compound  case  functional  remark  result
absorbed moisture (a single H2O, molecular or as two -OH groups) in low-density amorphous InGaZnO₄ at 5.24 g/cc  at a site beside a void where it rests at charge 0 as two hydroxyls, with O bonded to Ga at 1.97 Å, Zn at 2.06 Å, In at 2.42 Å, and O bonded to Ga at 1.96 Å, Ga at 1.98 Å, Fermi level at the conduction band minimum, against water vapour  HSE06 (relaxed in HSE06)  a learned potential made the glass; not checked against measurements, and a related check on crystals missed; without dispersion; one site in one model  ΔEf (charge 0) -1.13 eV
hydroxylated (101) surface of α-cristobalite SiO₂, 4.9 OH nm⁻², all single silanols  reaction O-WF5* + ZnEt2 → O-WEtF4* + ZnEtF (ligand swap with a co-reactant; following O-H* + WF6 → O-WF5* + HF; the grafted W is bonded to one O of the surface), 1.63 nm² cell  r2SCAN+rVV10  not checked against measurements; a higher saddle may lie on the way  Ea from the adsorbed state 0.50 eV; relative energy of the transition state (zero = separated reactants) -0.25 eV; reverse activation barrier measured from the adsorbed final state 1.04 eV; maximum uphill energy along the full pathway through desorption, from any state to any later one 1.73 eV